amorphous indium gallium zinc oxide with an atomic ratio of In:Ga:Zn = 5:1:6, O atom (neighbours Ga at 1.88 Å (which has 4 O), Ga at 1.88 Å (4 O), In at 2.37 Å (5 O), In at 2.48 Å (6 O); 2.46 Å from the defect) at interstitial H (charge -1; as H on metal; nearest metals In at 1.8 Å, Ga at 2.2 Å, Zn at 2.6 Å, Zn at 2.7 Å and Ga at 2.9 Å) | r²SCAN ΔSCF (remark: not checked against measurements; a learned potential made the glass; usually not the lowest form at this charge; without the cell's charged background, about 0.2 eV higher per unit of positive charge) | core-level O 1s binding-energy shift (relative to its element's mean in the defect-free film): 0.66 eV
amorphous oxide of In and Zn in the atomic ratio 2:1, O atom (neighbours Zn at 1.93 Å (which has 4 O), Zn at 2.02 Å (4 O), Zn at 2.06 Å (4 O), In at 2.14 Å (5 O)), quenched, defect-free, sample ID 8 | HSE06 ΔSCF on r²SCAN geometries (remark: not checked against measurements; a learned potential made the glass) | core-level O 1s binding-energy shift (relative to its element's mean in the defect-free film): 0.45 eV
amorphous oxide of Ga and Zn in the atomic ratio 5:1, O atom (neighbours Ga at 1.79 Å (which has 4 O), Ga at 1.91 Å (5 O), Ga at 2.01 Å (4 O); 2.52 Å from the defect) at interstitial H (charge -1; as H on metal; nearest metals Ga at 1.6 Å, Ga at 2.3 Å, Ga at 2.6 Å, Ga at 3.0 Å and Ga at 3.2 Å) | LAK ΔSCF on r²SCAN geometries (remark: not checked against measurements; a learned potential made the glass; usually not the lowest form at this charge; without the cell's charged background, about 0.2 eV higher per unit of positive charge) | core-level O 1s binding-energy shift (relative to its element's mean in the defect-free film): -0.44 eV
beta-Si3N4 (0001) (clean surface), O atom (bonded to C, and to Si of the surface; accepting an H bond from O) of intact adsorbed hexafluoroacetylacetone (enol), adsorbate coverage of 0.67 per nm² | r²SCAN ΔSCF on r²SCAN+rVV10 geometries (remark: not checked against measurements; the surface is metastable, as it has a lower form; at best metastable, as a reacted form is lower) | core-level O 1s binding-energy shift (relative to O bonded to C in gaseous Hhfac): -0.77 eV | initial-state part of the O 1s shift (relative to O bonded to C in gaseous Hhfac): 0.43 eV | final-state (screening) part of the O 1s shift (relative to O bonded to C in gaseous Hhfac): -1.20 eV